Simulation summary

NiPt3S4 [Fmmm] by r2SCAN -> ΔHf -0.51 eV per atom
LaFeAl4 [Pmma] by r2SCAN -> ΔHf -0.37 eV per atom